Calculated properties

lutetium molybdenum silicide (LuMo2Si2) (I4/mmm)
functional: GGA-PBEsol
wavenumber of the lowest-lying optical phonon at the Brillouin zone centre (negative if imaginary): -116.4 cm-1

In2Al5As4Bi3 (R3m)
functional: GGA-PBEsol
wavenumber of the lowest-lying optical phonon at the Brillouin zone centre (negative if imaginary): 16.40 cm-1

SiSSe (Cmmm)
functional: rev-vdW-DF2
wavenumber of the lowest-lying optical phonon at the Brillouin zone centre (negative if imaginary): 41.87 cm-1
directionally averaged lattice thermal conductivity κL at 300 K: 7.781 W m⁻¹ K⁻¹
isotopically pure lattice thermal conductivity κ_pure at 300 K, averaged over x, y and z: 8.118 W m⁻¹ K⁻¹

GaInSe2I2 (Cm), +1.5% isotropic strain within the (010) plane
functional: r2SCAN+D3(BJ)
wavenumber of the lowest-lying optical phonon at the Brillouin zone centre (negative if imaginary): 25.79 cm-1

CuC2N3 (copper(I) dicyanamide) (Cmcm), -1% isotropic strain within the (010) plane
functional: HSE06+D3
wavenumber of the lowest-lying optical phonon at the Brillouin zone centre (negative if imaginary): 19.72 cm-1

BaAg2Sn2 intermetallic (I4/mmm), +0.75% isotropic strain within the (100) plane
functional: HSE
wavenumber of the lowest-lying optical phonon at the Brillouin zone centre (negative if imaginary): 25.14 cm-1

BiSb3P4Te4 (P1)
functional: LDA
wavenumber of the lowest-lying optical phonon at the Brillouin zone centre (negative if imaginary): 23.75 cm-1

Mo6PtGa (Pm-3)
functional: GGA-PBEsol
wavenumber of the lowest-lying optical phonon at the Brillouin zone centre (negative if imaginary): 120.6 cm-1
λep: 0.415
average distance an electron travels between collisions at 300 K: 4.326 nm

Ga2Ni2RuCuV2 (C222)
functional: HSE
wavenumber of the lowest-lying optical phonon at the Brillouin zone centre (negative if imaginary): 84.76 cm-1

double perovskite barium lutetium tantalate
functional: BEEF-vdW
wavenumber of the lowest-lying optical phonon at the Brillouin zone centre (negative if imaginary): -42.11 cm-1

AuPb intermetallic (P21/m)
functional: r²SCAN
wavenumber of the lowest-lying optical phonon at the Brillouin zone centre (negative if imaginary): 23.59 cm-1

ScCu4In intermetallic (F-43m), uniaxial [001] strain of +2.4%, laterally clamped
functional: r²SCAN
wavenumber of the lowest-lying optical phonon at the Brillouin zone centre (negative if imaginary): 104.2 cm-1

LaIBr2 (Cmc21)
functional: optB88-vdW
wavenumber of the lowest-lying optical phonon at the Brillouin zone centre (negative if imaginary): 48.04 cm-1

WAl intermetallic (P4/mmm), in the unit cell of TiAl
functional: AM05
wavenumber of the lowest-lying optical phonon at the Brillouin zone centre (negative if imaginary): 200.2 cm-1

lanthanum gallium aluminum germanide (La2GaAl2Ge) (P-6m2), -0.5% isotropic strain within the (0001) plane
functional: r²SCAN
wavenumber of the lowest-lying optical phonon at the Brillouin zone centre (negative if imaginary): 29.25 cm-1

Y3Rh2Ag intermetallic (P4/mmm), ε_biax = +1.5% in the (001) plane, all other strains zero
functional: PET-OMAD-S (machine-learned potential)
wavenumber of the lowest-lying optical phonon at the Brillouin zone centre (negative if imaginary): 54.70 cm-1